According to PBEsol ΔSCF on r2SCAN+rVV10 geometries, a surface Hf atom (bonded to 6 O, and to I of the adsorbate; 1.3 Å below the adsorbate-free surface's top heavy atom; one of 4 alike) beside reacted SiI4 (split into I3Si (on Hf and O) and I (on Hf)) on bare monoclinic HfO2(-111) (coverage 0.76 per nm²) (remark: its lab check passed, but had no case like this; other products may be lower; less sure for a transition metal in a compound) has a core-level Hf 4f7/2 binding-energy shift (relative to the substrate's own line) of -0.08 eV.